Simulation summary

Compound; Theory; Remark; log10 of an upper bound on the fraction of collisions that lead to reaction at 100 °C in the high-pressure limit; log10 of an upper bound on the fraction of collisions that lead to reaction at 200 °C in the high-pressure limit
vapor-phase conversion of Ga(C2H5)3 and Al(CH3)3 into Ga(C2H5)2(CH3) and Al(C2H5)(CH3)2 by exchange of ligands; ωB97M-V//ωB97X-D3(BJ); "not checked against measurements; no saddle was found, and the real rate may be far lower"; -0.1; -0.1